Calculated properties

formula & symmetry & method & remark & heat of formation [eV/atom] & experiment \\
\hline
InIr2W & P4/mmm & DFT (LDA) & - & -0.2 & - \\
AgI3Mg & R-3 & PBEsol+D3(BJ) & doubtful: it includes the strain energy of another functional's geometry & -1.0 & - \\
MgBe2Se3 & Cc & PET-OMAD-S (machine-learned potential) & - & -0.9 & - \\
HgMg2S4Zn & P3m1 & DFT-PBEsol & - & -0.9 & - \\
Mg6O8Zr & Fm-3m & hybrid DFT (HSE06) & doubtful: it includes the strain energy of another functional's geometry & -2.8 & - \\
BiS4Tl3 & I4/mmm & DFT-PBEsol & - & -0.3 & - \\
HfLu2N2O4Zr & C2 & rev-vdW-DF2 & doubtful: it includes the strain energy of another functional's geometry & -2.9 & - \\
In4N2PSb & Pm & DFT-PBEsol & - & 0.1 & - \\
Bi3Nb4O16Sb & P1 & DFT (r2SCAN) & - & -2.3 & - \\
ZrPdIn2 & P4/mmm & hybrid DFT (HSE06) & doubtful: it includes the strain energy of another functional's geometry & -0.6 & - \\
Y3CuSe6 & P-1 & DFT (r2SCAN) & - & -1.6 & - \\
NiY2Zn & Amm2 & r2SCAN+rVV10 & - & -0.4 & - \\
Au2TaTi5 & P-4m2 & hybrid DFT (HSE06) & - & -0.3 & - \\
AlCuHg2S3Se & Cm & DFT-PBEsol & - & -0.5 & - \\
Pt3S3Se2Te & Cm & DFT (LDA) & - & -0.4 & - \\
NiSi & Immm & hybrid DFT (HSE06) & doubtful: it relaxed to a cell whose proportions differ from the given one's by over 8% & -0.4 & NiSi (Pnma): formation enthalpy = -89.6 kJ/mol (298 K) \\
Ga4InSb5 & I-4m2 & SevenNet-l3i5 (machine-learned potential) & - & -0.1 & - \\
AlHf2Rh6Sc3 & Immm & SevenNet-l3i5 (machine-learned potential) & doubtful: it relaxed to a cell whose proportions differ from the given one's by over 8% & -1.0 & - \\
BiGaIn2P2 & Cm & DFT (r2SCAN) & - & -0.2 & - \\
Cd2Hg3Zn3S8 & P3m1 & DFT (r2SCAN) & - & -0.6 & - \\
Au4HfZn & Cmmm & DFT (r2SCAN) & - & -0.4 & - \\
HgPb3S4 & P-43m & MS1 & - & -0.2 & - \\
YTiSi & P4/nmm & hybrid DFT (HSE06) & - & -0.7 & - \\
S2Se4Sn2Zr & P3m1 & r2SCAN+rVV10 & - & -0.9 & - \\
CdS2Se3Sn4 & R3m & DFT (LDA) & doubtful: it includes the strain energy of another functional's geometry & -0.3 & - \\
Y2PdRh & P4/mmm & BEEF-vdW & - & -0.9 & - \\
AlGaPoS4 & I-4 & DFT-PBEsol & - & -0.6 & - \\
Cu7Sn & Fm-3m & MACE-MPA-0 (machine-learned potential) & - & 0.0 & - \\
HNaSe & Amm2 & PET-OMat-S (machine-learned potential) & doubtful: it includes the strain energy of another functional's geometry & -0.6 & HNaSe (II, R-3m): formation enthalpy = -116.3 kJ/mol \\
P2Ru3Ti2 & R3m & r2SCAN-L & - & -0.7 & - \\
GeLa3Si2Zn3 & R32 & PET-OMAD-S (machine-learned potential) & - & -0.6 & - \\
BaF6Ge & R-3m & hybrid DFT (HSE06) & - & -3.2 & - \\